Calculated properties

| compound | space group | case | theory | result | experimental value |
|---|---|---|---|---|---|
| α-LiAlO2 | R-3m | - | r²SCAN+D4 | density 3.46 g/cm³; energy above competing phases -87 meV/atom | density 3.401 g/cm³ (α) |
| MnF3 | Pm-3m | - | PBE | density 3.22 g/cm³; energy above competing phases -83 meV/atom; cohesive energy 4.29 eV/atom; states at Fermi level 0.14 per eV per atom | MnF3 (C2/c): cohesive energy 4.12 eV per atom (heats of formation); MnF3 (triclinic, distorted rhombohedral, P-1): density 3.66 g/cm³ (powder, X-ray diffraction) |
| Zr7Ta3N5 | Amm2 | - | r²SCAN | density 9.30 g/cm³; cohesive energy 7.08 eV/atom; states at Fermi level 0.583 per eV per atom | - |
| K2PtAs2 | Cmcm | no spin | r²SCAN | density 5.00 g/cm³; cohesive energy 3.25 eV/atom | - |
| RbMnCrS2 | P42/mmc | - | r²SCAN | density 3.83 g/cm³; energy above competing phases 16 meV/atom; cohesive energy 3.77 eV/atom | - |
| ScMnH4 | P4/mmm | - | r²SCAN | density 3.53 g/cm³; energy above competing phases 34 meV/atom; cohesive energy 3.15 eV/atom; states at Fermi level 0.19 per eV per atom | - |
| KLiBeF4 | P63 | - | PBE | density 2.18 g/cm³; energy above competing phases -13 meV/atom; cohesive energy 4.66 eV/atom | - |
| La2SnI2 | P-3m1 | - | r²SCAN | density 5.13 g/cm³; energy above competing phases -26 meV/atom; cohesive energy 4.17 eV/atom | - |
| Mn2FeIrAs2 | P-4m2 | - | r²SCAN | density 9.16 g/cm³; cohesive energy 4.26 eV/atom; states at Fermi level 0.32 per eV per atom | - |
| Sr3PBr3 | Pm-3m | - | r²SCAN+rVV10 | density 3.78 g/cm³; energy above competing phases 8 meV/atom; cohesive energy 4.06 eV/atom | - |
| RhO(OH) | R3m | - | r²SCAN | density 6.08 g/cm³; energy above competing phases 48 meV/atom; cohesive energy 4.34 eV/atom | - |
| H6Si2O | P2_1 | - | r²SCAN+D4 | density 1.24 g/cm³; energy above competing phases 54 meV/atom | - |